First-principles data

[r2SCAN+rVV10] otherwise H-terminated Si(001)-2×1, band of the symmetric Si-H stretch of SiH3 bonded to Ge (one mode per cell) at the reacting site after the step SiH3Cl(g) → SiH3* + Cl* (at neighbouring atoms of two dimers in one row (bare Ge and bare Ge)), 2.4 nm² cell (remark: the product may have lower forms): mean length of the stretching bonds = 1.484 Å, Cartesian force constant between the bond's two atoms (along the bond) = 16.7 eV/Å²
[rev-vdW-DF2] the reaction SiF2I* → SiF2* + I* on Si-terminated tetragonal WSi2(112) (remark: this method missed its lab check; the saddle has no imaginary mode on a rigid slab; the surface itself rearranges): activation barrier from the adsorbed reactant = 0.06 eV
[r2SCAN+rVV10//rev-vdW-DF2] direct dissociation of CO* to adsorbed C and adsorbed O over Pt(111) (remark: the same calculation in rev-vdW-DF2 missed its lab check): activation barrier from the adsorbed reactant = 3.54 eV, energy of the transition state relative to the gas-phase reactant = 1.39 eV
[r2SCAN+rVV10] interstitial H near the interface of h-BN on monolayer MoS2, 0.5 Å into the h-BN from interface 1, bonded to 1 N at charge +1, bonded to 1 S at charge -1 (remark: one site in one model; shallow levels aren't counted): stable charge across the gap of monolayer MoS2 = 1 e
[r2SCAN + SOC + Boltzmann transport with a constant relaxation time] B2 AgCd, r2SCAN structure (remark: the same calculation in r2SCAN missed its lab check on Hall coefficients for a constant mean free path; the lattice has imaginary phonons at 295 K in one or more functionals; the mean Hall coefficient's sign depends on the scattering that is assumed): ordinary weak-field Hall coefficient at 295 K (negative if electron-like) = -0.074 ×10⁻¹⁰ m³/C
[DFT-r2SCAN] indium gallium oxide (amorphous, 1 In per 2 Ga), O atom (bonded to 1 In and 2 Ga; to 2 In and 2 Ga without the defect; 2.65 Å from the defect) at an O vacancy holding one H (charge -1; as H on metal; the missing O was bonded to 4 Ga; nearest metals Ga at 1.7 Å, Ga at 2.0 Å, Ga at 2.2 Å, Ga at 2.2 Å and Ga at 3.3 Å) (remark: such values missed their lab check; a learned potential made the glass; it may ionize in a larger cell; metals trap two of the electrons, and in HSE06 such forms are almost never as stable as charge +1): quadrupole coupling C_Q of ¹⁷O = 5.44 MHz, field-gradient asymmetry η = 0.48
[r2SCAN with HSE06 band edges] ordered Ga0.125Al0.875N (Cm, #8), Mo_i, an ordered alloy (remark: a lower state may be missing; less sure for a partly filled d or f shell; the host's gap may be too narrow): transition level above valence band (+1/0) = 3.70 eV, transition level below conduction band (+1/0) = 1.53 eV
[r2SCAN+rVV10] an adatom of Na on free-standing monolayer InSe (remark: a shallow level, mostly set by the cell's size; depends on the cell's size; such values missed their lab check): transition level above valence band (+1/0) = 1.72 eV, transition level below conduction band (+1/0) = 0.35 eV, transition level relative to the vacuum level (+1/0) = -4.55 eV
[r2SCAN-D4//ωB97X-D3(BJ)] gas-phase dissociative electron attachment e⁻ + BMe3(NH3) → BMe2(NH3)⁻ (as loosely held pieces) + CH3 (remark: not checked against measurements): thermochemical threshold energy at 0 K = 4.45 eV
[RPBE on rescaled r2SCAN geometries] CuAl2 (I4/mcm, #140), C_i, most stable site, C next to 4 Al, C taken from CH4 with release of H2 (remark: not checked against measurements): solution energy (without zero-point energy) = 2.58 eV, solution energy (with zero-point energy from r2SCAN) = 2.04 eV
[PBEsol (partly with r2SCAN force constants) + T-matrix and Boltzmann transport] rutile SnO2, Zr_Sn, neutral, 1e20 defects/cm³ (remark: the same calculation in r2SCAN missed its lab check): lattice thermal conductivity at 300 K (perpendicular to c) = 30.7 W/(m K), lattice thermal conductivity at 300 K (along c) = 45.2 W/(m K)
[LAK + Boltzmann transport with a constant mean free path] γ-ZrNiH3, r2SCAN structure, axes a < c < b (remark: the same calculation in r2SCAN missed its lab check): apparent carrier density from the size of the mean Hall coefficient at 295 K = 6.83 ×10²² cm⁻³, Hall mobility at 295 K per nm of mean free path = 0.640 cm²/(V s)
[r2SCAN on r2SCAN+rVV10 geometries] p(2×2)-O/Ir(111) (0.25 ML, fcc hollow), intact adsorbed HfCp(NMe2)3, coverage 0.98 per nm²: work function with the adsorbate = 4.09 eV
[LAK on r2SCAN geometries] underdense amorphous InGaZnO4 of density 5.53 g/cm³, O atom (bonded to 1 In, 1 Ga and 2 Zn; 2.59 Å from the defect) at an O vacancy holding two H (charge 0; as two H on metals; the missing O was bonded to 2 In and 1 Zn; nearest metals In at 2.0 Å, Zn at 2.1 Å, In at 2.1 Å, Zn at 3.6 Å and Zn at 3.6 Å) (remark: such values missed their lab check; a learned potential made the glass; the sign means little, as η is near 1): quadrupole coupling C_Q of ¹⁷O = -2.59 MHz
[r2SCAN + T-matrix and Boltzmann transport] zincite (ZnO), As_Zn, charge +1, no free-carrier scattering, 1e20 defects/cm³, averaged over directions (remark: this method missed its lab check on dopants that give free carriers; the defect's scattering is probably a little low): lattice thermal conductivity at 300 K (free paths limited by boundaries to 20 nm) = 8.24 W/(m K), lattice thermal conductivity at 300 K (free paths limited by boundaries to 100 nm) = 13.1 W/(m K), lattice thermal conductivity at 300 K (free paths limited by boundaries to 1000 nm) = 18.3 W/(m K)
[transition-state theory on rev-vdW-DF2//r2SCAN+rVV10] clean (110) surface of tungsten, reaction HfCp(NMe2)3 → C11H22HfN3* + H* (by C-H scission; HfCp(NMe2)3 = (cyclopentadienyl)tris(dimethylamido)hafnium) at a full inhibitor layer of N,N-dimethylaniline (bound by PhNMe2 → C8H10N* + ½ H2; 2.0 per nm²), 1.48 nm² cell, gas at 10 Pa (remark: not checked against measurements; a product has no bond to the surface, and might desorb; assumes that the H is carried off; with estimated vibrations): log10 of the net rate per site in s⁻¹, ignoring competing reactions (150 °C) = -16.2, log10 of the net rate per site in s⁻¹, ignoring competing reactions (250 °C) = -14.5, log10 of the net rate per site in s⁻¹, ignoring competing reactions (350 °C) = -13.3
[r2SCAN+rVV10] initially unpassivated, dimerized germanium (100) in the buckled p(2×2) structure, after adsorbing 1.6 chlorine atoms per nm², 1.28 nm² cell (remark: from a provisional projection): mean Cl-Ge ICOHP (added Cl bonded to 1 Ge) = -6.15 eV, mean Cl-Ge bond order ICOBI (added Cl bonded to 1 Ge) = 0.87
[RPBE ΔSCF on r2SCAN+rVV10 geometries] bare CoSi2(111) slab whose topmost trilayer is Si–Co–Si, surface Si atom (bonded to 3 Co, and to O of the adsorbate; level with the adsorbate-free surface's top heavy atom) beside intact adsorbed NO, coverage 0.91 per nm² (remark: its lab check passed, but had no case like this): core-level Si 2p3/2 binding energy (from the Fermi level, calibrated to one measured line) = 99.56 eV, core-level Si 2p3/2 binding-energy shift (relative to the substrate's own line) = 0.06 eV
[r2SCAN+rVV10] amorphous HfO2 with 6.7 OH/nm², reaction O-H* + MoOF4 → O-MoF4(OH)*, 1.19 nm² cell (remark: this method missed its lab check on barriers; a higher saddle may lie on the way; one patch of a glass that a learned potential made; other bonds change too; the saddle may be that of another motion): transition-state energy (relative to the separated reactants) = -0.99 eV
[DFT-r2SCAN] amorphous In-Ga-Zn-O (In:Ga:Zn = 5:1:6), In atom (neighbours O at 2.04, 2.08, 2.12, 2.20 and 2.24 Å; nearest metal In at 3.02 Å; 3.03 Å from the defect) at interstitial H (charge 0; as H on metal; nearest metals Zn at 1.7 Å, Zn at 1.7 Å, In at 3.0 Å, Ga at 3.3 Å and Zn at 3.7 Å) (remark: a learned potential made the glass; the structure isn't a minimum in HSE06; this method's Ga and In couplings were 30 to 70% too small in two measured radicals; the isotropic part lacks core polarization; this form is never the stable one in HSE06): isotropic ¹¹⁵In hyperfine coupling = -37.8 MHz, principal ¹¹⁵In hyperfine value (smallest in size) = -37.3 MHz, principal ¹¹⁵In hyperfine value (middle in size) = -37.6 MHz, principal ¹¹⁵In hyperfine value (largest in size) = -38.4 MHz
[HSE06-D3(BJ)//r2SCAN+rVV10] amorphous SiO2 with an OH coverage of 4.1 nm⁻², etch step (*O)SiF3 + HF(g) → *OH + SiF4(g) (HF breaking the last Si-O back bond, with a neighbouring group of the surface as the proton's relay; once the site has reacted with 2 HF), at a site where one Si atom starts bonded to F at 1.56, F at 1.57, F at 1.57, O at 1.60 Å, 1.45 nm² cell (remark: not checked against measurements; one patch of a glass that a learned potential made; one site of one small amorphous model; the surface is metastable, as it has a lower form): adsorption energy before reaction (negative if bound) = -0.58 eV, reaction energy (from the separated reactants to the separated products) = -0.16 eV, reaction energy (from the separated reactants to the adsorbed products, before desorption) = -0.44 eV, desorption energy of the gaseous product = 0.28 eV
[LAK + Boltzmann transport with a constant mean free path] YRu2P2 (I4/mmm), r2SCAN structure (remark: the same calculation in r2SCAN missed its lab check): apparent carrier density from the size of the mean Hall coefficient at 295 K = 1.48 ×10²² cm⁻³, Hall mobility at 295 K per nm of mean free path = 2.62 cm²/(V s)
[ωB97M-V/SMD//B3LYP-D4 with no outer waters] triply charged cation [Cr(C2H8N2)(H2O)4]³⁺ in water, octahedral, quartet, ligand bound by 2 amine N; ligand, in any protonation state: ethylenediamine: intrinsic atomic orbital charge on Cr = 1.55 e, intrinsic atomic orbital charge on the ethylenediamine ligand = 0.62 e, mean intrinsic atomic orbital charge per water ligand = 0.21 e, intrinsic atomic orbital charge on the most positive H = 0.454 e, spin population on Cr = 3.03
[r2SCAN ΔSCF on r2SCAN+rVV10 geometries] pristine tantalum (110) substrate, C atom (in CO; bonded to O, and to 3 Ta of the surface) of the adsorbed product of the step Ru(dmbd)(CO)3 → Ru(dmbd)(CO)2* + CO* (dmbd = 2,3-dimethylbutadiene), coverage 0.81 per nm² (remark: its lab check passed, but had no case like this; the product may have lower forms): core-level C 1s binding energy (from the Fermi level, calibrated to one measured line) = 284.12 eV
[optB88-vdW//rev-vdW-DF2] adsorbed AlHF2 on Mo(110) (remark: the same calculation in rev-vdW-DF2 missed its lab check; a bond is so stretched that an adsorbate may be little more than its pieces): adsorption energy (negative if bound) = -2.39 eV, formation energy (against Al(s), HF(g) and H2(g)) = -4.88 eV
[B3LYP-D4/C-PCM with no outer waters] C3H11N2 monocation in an aqueous medium, singlet, protonated at amine N; ligand, in any protonation state: 1,3-diaminopropane: N-H bond length of the most positive H = 1.027 Å, zero-point energy = 402.5 kJ/mol
[rev-vdW-DF2//r2SCAN+rVV10] amorphous TiO2 with 4.1 OH/nm², reaction [C5H7O2]* + Hf(NMe2)4 → NMe2* + [C5H7O2]Hf(NMe2)3* (Hf(NMe2)4 = tetrakis(dimethylamido)hafnium) at a full inhibitor layer of acetylacetone (enol) (bound by Hacac + OH* → C5H7O2* + H2O; 2.0 per nm²), less one molecule per cell,, 1.46 nm² cell (remark: not checked against measurements; one patch of a glass that a learned potential made): reaction energy (from the separated reactants to the adsorbed products) = -0.96 eV
[rev-vdW-DF2] Ru(tmm)(CO)2 adsorbed on Ru(10-11), tmm: trimethylenemethane (remark: this method missed its lab check): formation energy (against Ru(s), CH4(g), H2O(g) and H2(g)) = 4.54 eV
[r2SCAN+rVV10] wurtzite AlN with Si replacing Al at the 180° domain wall on (11-20), the armchair inversion boundary, charge +1, one defect per 107 Å² of wall (remark: not checked against measurements; uncorrected for its images' field, which can attract the wall): binding energy to the wall (positive if they attract) = 0.037 eV, size of its energy difference between the two domains = 0.000 eV
[scalar-relativistic r2SCAN] isolated O⁰–Sn⁰ atom pair, lowest electronic state found, spin-unrestricted: expectation value of S² (0.5 Å apart) = 2.01, expectation value of S² (0.6 Å apart) = 2.01, expectation value of S² (0.7 Å apart) = 2.01, expectation value of S² (0.8 Å apart) = 2.01, expectation value of S² (0.9 Å apart) = 2.01, expectation value of S² (1 Å apart) = 2.00
[ωB97X-D3(BJ)] gaseous SiCl(NMe2)3⁺, doublet, cation of: chlorotris(dimethylamino)silane: lowest Hirshfeld spin population on one dimethylamido ligand = 0.00, highest Hirshfeld spin population on one dimethylamido ligand = 0.51
[optB88-vdW//rev-vdW-DF2] reaction Me-amd* → CH3NC(CH2)NCH3* + H* on Si-terminated MnP-type RhSi(011) (axes b < a < c), Me-amd: N,N'-dimethylacetamidinate (remark: not checked against measurements): reaction energy (each species adsorbed separately) = 0.67 eV